First-principles data

crystal	system	experimental value	method	ε(0)
two-layer pseudowollastonite (CaSiO<sub>3</sub>)	+2.4% uniaxial deformation along [001], cell otherwise fixed	unstrained CaSiO3 (α, C2/c): static permittivity = 6.82 (ceramic, at microwave frequency)	GGA-PBEsol	11.4